Crystal; Case; Functional; Remark; Result
InN (P63mc) with Sn on 1.39% of the In sites (4.5×10²⁰ cm⁻³); periodic array of neutral dopants, at the undoped r2SCAN lattice, no spin-orbit coupling; LAK on r2SCAN geometries; not checked against measurements; dopant scattering potential for electrons (rms matrix element times cell volume, between states 0.37 Å⁻¹ apart and 0.90 eV from the band edge) 43 eV Å³
O-doped AlP (F-43m, 7.6×10²⁰ cm⁻³, 3.12% of P sites substituted); neutral impurities periodically arranged on sites of 3m symmetry, undoped crystal's r2SCAN cell dimensions, no spin-orbit interaction; TASK on r2SCAN geometries; not checked against measurements; dopant scattering potential for electrons (rms matrix element times cell volume, between states 1.15 Å⁻¹ apart and 0.00 eV from the band edge) 85 eV Å³